Formula & System & Method & Remark & Result \\
\hline
In-Ga-O in the amorphous phase (In:Ga at. ratio 1:5) & Ga atom (with a share of the trapped electrons; neighbours O at 1.82, 1.92 and 2.02 Å; nearest metal Ga at 2.56 Å; 1.54 Å from the defect) at an O vacancy (charge 0; the missing O was bonded to 3 Ga; nearest metals Ga at 1.5 Å, Ga at 1.8 Å, Ga at 2.4 Å, Ga at 2.9 Å and In at 3.6 Å) & LAK ΔSCF on r²SCAN geometries & not checked against measurements; a learned potential made the glass & Ga 2p BE shift vs. mean Ga BE of the defect-free film -0.51 eV \\
all-amorphous Al$_{2}$O$_{3}$-on-InGaZnO$_{4}$ stack & Ga atom (bonded to 3 O at 1.77 to 1.86 Å and 1 N at 2.10 Å; bonded to the added N; 4.2 Å into the amorphous InGaZnO4 from the interface) at an O vacancy with added N (charge +5; 3.5 Å into the amorphous InGaZnO4 from the interface) in a stack & r²SCAN ΔSCF on HSE06 geometries & atoms' shifts narrowly missed their lab check; one small model of the interface; includes a wider rearrangement of the stack; an unsure alignment; atoms move off their sites; the defect has rebonded away from its first site; a final state kept from drawing electrons into an empty level & E$_{B}$ − ⟨E$_{B}$⟩ for Ga 2p (average taken inside the amorphous InGaZnO$_{4}$ without the defect) 1.20 eV \\
In-Ga-O in the amorphous phase (In:Ga at. ratio 1:2) & Ga atom (with a share of the trapped electrons; neighbours O at 1.85, 1.96 and 1.98 Å; nearest metal In at 2.73 Å; 2.54 Å from the defect) at interstitial H (charge -1; as a hydroxyl; nearest metals Ga at 2.4 Å, Ga at 2.5 Å, Ga at 2.5 Å, In at 2.9 Å and Ga at 3.2 Å) & HSE06 ΔSCF on r²SCAN geometries & not checked against measurements; a learned potential made the glass; metals trap two of the electrons, and in HSE06 such forms are almost never as stable as charge +1; without the cell's charged background, about 0.2 eV higher per unit of positive charge & Ga 2p BE shift vs. mean Ga BE of the defect-free film -0.83 eV \\
HfO2 on GaN(0001) & Ga atom (bonded to 3 N at 1.92 to 1.95 Å and 1 O at 1.97 Å; 4.0 Å from the defect's centre; 0.9 Å into the GaN from the interface at the Ga face (0001) of GaN) at an O vacancy (charge +2; 2.5 Å into the amorphous HfO2 from the interface at the Ga face (0001) of GaN) in a stack & PBEsol ΔSCF on HSE06 geometries & atoms' shifts narrowly missed their lab check; one small model of the interface & Ga 2p BE shift vs. the same atom without the defect 0.57 eV; Ga 2p core-level shift in the initial-state approximation, with respect to the same atom in the absence of the defect 0.57 eV; ΔE$_{B}$^final(Ga 2p), screening term only, vs. the same atom without the defect 0.00 eV \\
baddeleyite (zirconium dioxide) & pair made of Ga substituting for Zr and Ge substituting for Zr, charge -1, atom: Ga with 5 O at 1.92 to 2.07 Å, part of the defect & HSE06 ΔSCF on r²SCAN geometries & such values missed their lab check, which had only other elements & Ga 2p core-level binding energy shift relative to substitutional Ga on the Zr site in charge state -1 0.01 eV \\
amorphous In-Ga-Zn oxide (In:Ga:Zn = 10:1:1) & metal with a share of the trapped electrons at an O vacancy holding one H (charge -1; with two electrons trapped on metals) & LAK ΔSCF on r²SCAN geometries & not checked against measurements; a learned potential made the glass; without the cell's charged background, about 0.2 eV higher per unit of positive charge; most sites may ionize in a larger cell; some sites aren't minima in HSE06; some sites include a lasting rearrangement of the glass; most sites are probably less stable than at charge +1 & mean Ga 2p core-level binding-energy shift over 7 Ga sites (relative to the Ga mean in the defect-free film) -0.43 eV; lowest Ga 2p chemical shift from the mean gallium binding energy in the defect-free film (7 sites where the atom is gallium) -0.73 eV; maximum ΔE$_{B}$(Ga 2p) over 7 Ga-occupied sites, referenced to the mean for Ga in the defect-free film 0.03 eV; mean In 3d core-level binding-energy shift over 33 In sites (relative to the In mean in the defect-free film) -0.36 eV; lowest In 3d chemical shift from the mean indium binding energy in the defect-free film (33 sites where the atom is indium) -1.10 eV; maximum ΔE$_{B}$(In 3d) over 33 In-occupied sites, referenced to the mean for In in the defect-free film 0.07 eV \\
GaN(0001)–Al$_{2}$O$_{3}$ interface structure & Ga atom (bonded to 1 O at 1.85 Å and 2 N at 1.90 to 1.91 Å; 2.3 Å from the defect's centre; 0.6 Å into the GaN from the interface at the Ga face (0001) of GaN) at an N vacancy with added F (charge +2; 1.3 Å into the GaN from the interface at the Ga face (0001) of GaN) in a stack & HSE06 ΔSCF & atoms' shifts narrowly missed their lab check; one small model of the interface; the glass has partly ordered & Ga 2p BE shift vs. the same atom without the defect 1.62 eV \\
amorphous In-Ga-Zn-O (In:Ga:Zn = 2:3:1) & Ga atom (neighbours O at 1.82, 1.82, 1.82 and 1.91 Å; nearest metal Zn at 3.04 Å; 2.25 Å from the defect) at an O vacancy (charge +2; the missing O was bonded to 2 In, 1 Ga and 1 Zn; nearest metals In at 2.1 Å, Ga at 2.2 Å, In at 2.3 Å, Zn at 2.6 Å and In at 3.2 Å) & LAK ΔSCF on r²SCAN geometries & not checked against measurements; a learned potential made the glass; without the cell's charged background, about 0.2 eV higher per unit of positive charge & Ga 2p BE shift vs. mean Ga BE of the defect-free film 0.07 eV \\
InGaZnO$_{4}$ (amorphous, quench rate = 3 K/ps) & Ga atom (with a share of the trapped electrons; neighbours O at 1.88, 1.93 and 1.94 Å; nearest metal Zn at 2.40 Å; 1.53 Å from the defect) at an O vacancy with one H 3.6 Å away (charge -1; as H on metal; the missing O was bonded to 2 In and 1 Zn; the metals nearest to the vacant site are Zn at 1.4 Å, Ga at 1.5 Å, In at 2.4 Å, Zn at 2.9 Å and Zn at 3.5 Å) & r²SCAN ΔSCF & not checked against measurements; a learned potential made the glass; metals trap two of the electrons, and in HSE06 such forms are almost never as stable as charge +1; without the cell's charged background, about 0.2 eV higher per unit of positive charge & Ga 2p BE shift vs. mean Ga BE of the defect-free film -0.37 eV \\
amorphous In-Ga-Zn oxide (In:Ga:Zn = 1:2:1) & Ga atom (neighbours O at 1.75, 1.79 and 1.83 Å; nearest metal Zn at 2.59 Å; 2.38 Å from the defect) at an O vacancy (charge +2; the missing O was bonded to 2 In and 1 Ga; nearest metals Ga at 2.4 Å, In at 2.4 Å, In at 2.4 Å, Zn at 3.0 Å and In at 3.6 Å) & LAK ΔSCF on r²SCAN geometries & not checked against measurements; a learned potential made the glass; without the cell's charged background, about 0.2 eV higher per unit of positive charge & Ga 2p BE shift vs. mean Ga BE of the defect-free film 1.08 eV \\
amorphous In-Ga-Zn-O (In:Ga:Zn = 3:2:1) & Ga atom (neighbours O at 1.86, 1.87 and 1.88 Å; H at 1.57 Å; nearest metal Zn at 3.15 Å; 1.57 Å from the defect) at an O vacancy with one H 3.5 Å away (charge -1; as H on metal; the missing O was bonded to 1 Ga and 3 Zn; the metals nearest to the vacant site are Zn at 1.5 Å, Ga at 1.7 Å, Zn at 2.0 Å, In at 3.3 Å and Ga at 3.5 Å) & r²SCAN ΔSCF & not checked against measurements; a learned potential made the glass; metals trap two of the electrons, and in HSE06 such forms are almost never as stable as charge +1; without the cell's charged background, about 0.2 eV higher per unit of positive charge & Ga 2p BE shift vs. mean Ga BE of the defect-free film -0.24 eV \\
Ga-Zn-O in the amorphous phase (Ga:Zn at. ratio 2:1) & Ga atom (with a share of the trapped electrons; neighbours O at 1.88 and 1.90 Å; H at 1.79 Å; nearest metal Zn at 2.32 Å; 1.4 Å from the defect) at an O vacancy holding one H (charge -1; as H on metal; the missing O was bonded to 2 Ga and 1 Zn; nearest metals Ga at 1.4 Å, Zn at 1.8 Å, Ga at 2.2 Å, Ga at 3.1 Å and Ga at 3.2 Å) & LAK ΔSCF on r²SCAN geometries & not checked against measurements; a learned potential made the glass; metals trap two of the electrons; without the cell's charged background, about 0.2 eV higher per unit of positive charge & Ga 2p BE shift vs. mean Ga BE of the defect-free film -0.19 eV \\